Simulation summary

## CO2 adsorbed on bare Ni(111), coverage 1.20 per nm², intact
rev-vdW-DF2 results
shortest bond from adsorbate C to surface Ni: 1.98 Å

## CO2 on an initially clean (110) surface of NiAl, molecular adsorption, coverage 1.08 nm⁻²
vdW-DF2 results
remark: at best metastable, as a reacted form is lower in r2SCAN+rVV10
shortest bond from adsorbate C to surface Ni: 1.93 Å